First-principles data

formula & symmetry & method & result \\
\hline
Hf$_{2}$Ir$_{5}$Si$_{3}$ & Cmc2$_{1}$, orthorhombic & DFT (r2SCAN) & ρλ along the worst axis 85.9 ×10⁻¹⁶ Ω m² \\
VWCr3 & Cmcm & DFT (r2SCAN) & ρλ along the worst axis 30.2 ×10⁻¹⁶ Ω m² \\
CaCoGa3 & C2/m & DFT (r2SCAN) & ρλ along the worst axis 37.7 ×10⁻¹⁶ Ω m²; spin polarization of the current 77 % \\
Ba$_{2}$Pd$_{3}$InGa$_{4}$ & P-4m2, tetragonal & DFT (r2SCAN) & ρλ along the worst axis 32.1 ×10⁻¹⁶ Ω m² \\
VNiRh$_{6}$ & I4/mmm, tetragonal & DFT (r2SCAN) & ρλ along the worst axis 12.9 ×10⁻¹⁶ Ω m² \\
Ca$_{2}$RuIr$_{3}$Ga$_{4}$ & P-4m2, tetragonal & DFT (r2SCAN) & ρλ along the worst axis 55.8 ×10⁻¹⁶ Ω m² \\
SrMgPd$_{2}$Ge$_{2}$ & P-3m1, trigonal & DFT (r2SCAN) & ρλ along the worst axis 45.1 ×10⁻¹⁶ Ω m² \\
SrCo$_{2}$AsN & Cmcm, orthorhombic & DFT (r2SCAN) & ρλ along the worst axis 37.0 ×10⁻¹⁶ Ω m² \\